Calculated properties

In4Bi3Sb (space group I4mm) | HSE06 (remark: doubtful: it includes the strain energy of another functional's geometry) | enthalpy of mixing ΔH_mix from the P4/nmm end members InBi and InSb 2.618 meV per atom